trigonal Ga2HfCl6 (space group P-31m)
functional: r²SCAN with spin–orbit coupling
valence-band spin-splitting energy: 0.00 meV
valence-band spin-splitting strength αv: 0.00 eV Å
SOC-induced conduction-band spin splitting: 0.00 meV
spin-splitting coefficient αCB: 0.00 eV Å